Simulation summary

Task: estimate the PBEsol against the same mixture result for Ni1 Si4 in P-3m1, trigonal (compare: mixture).
Answer: formation energy with respect to competing phases (PBEsol) 147 meV atom⁻¹

Q: What does PBEsol against the same mixture give for NiAs-type IrTe (compare: mixture)?
A: The formation energy with respect to competing phases (PBEsol) is 308 meV atom⁻¹.

Task: estimate the PBEsol against the same mixture result for Ca1 F4 Li2 in I4/mmm, tetragonal (compare: mixture).
Answer: formation energy with respect to competing phases (PBEsol) 27 meV atom⁻¹

Q: What does PBEsol against the same mixture give for As2 P3 Pd9 Sr1 in P6<sub>3</sub>/mmc, hexagonal (compare: mixture)?
A: The formation energy with respect to competing phases (PBEsol) is 27 meV atom⁻¹.